DFT results

Formula	Space group	System	Method	Remark	⁴⁷Ti anisotropic hyperfine coupling b (A∥ = a + 2b) [MHz]
rutile TiO₂	P4₂/mnm	F atom occupying an O lattice site, charge 0, spin 1/2, about Cs symmetry, nucleus: Ti with 6 O at 1.92 to 2.00 Å, 3.5 Å from the atom with the most spin	PBEsol on HSE06 geometries	hardly checked against measurements for such a metal; the orbital term is left out, and may be large	-0.49
beta-Si₃N₄	-	interstitial Ti atom, charge +1, spin 3/2, about S6 symmetry, nucleus: Ti with 6 N at 2.43 Å, part of the defect and with the most spin	r2SCAN on HSE06 geometries	transition-metal guests' couplings missed their lab check; the orbital term is left out, and may be large; in a test radical the isotropic part was over 25% off the all-electron value	-0.94